## Bi2Sb2SeS3Te2, nanosheet
SevenNet-l3i5+D3(BJ) (machine-learned potential) results
remark: doubtful: the cell and its end members may not have kept one structure
energy of mixing from BiSbSe2Te and BiSbS2Te as such sheets: 0.039 meV/atom

## BiSbSeSTe, nanosheet
WC results
remark: doubtful: it includes the strain energy of another functional's geometry
energy of mixing from BiSbSe2Te and BiSbS2Te as such sheets: -0.258 meV/atom